DFT results

The (0001) surface of Hf2Se in P63/mmc (12.2 Å film) was studied in optB88-vdW, where its computed Eg equals 0.00 eV. Ga2MgN4Sn in Pmm2, orthorhombic was studied in DD-RSH-CAM, where its computed Eg equals 1.84 eV. Within rev-vdW-DF2, B2CoNi in Pmc21, orthorhombic is found to have a computed Eg of 0.00 eV. Within HSE06, MgCdS2 in Cm is found to have a computed Eg of 2.98 eV.